Simulation summary

Formula, Space group, Theory, Remark, Formation energy from the elements [eV/atom]
Sc4PdPt2Ga, No. 166, LAK, doubtful: it includes the strain energy of another functional's geometry, -1.0
HCl3, No. 11, r2SCAN+D3(BJ), -, -0.4
AgPt7, R-3m, SevenNet-l3i5 (machine-learned potential), -, 0.0
MnFe3Co3Pt, P4mm, PET-OMat-S (machine-learned potential), not the ground state, 0.0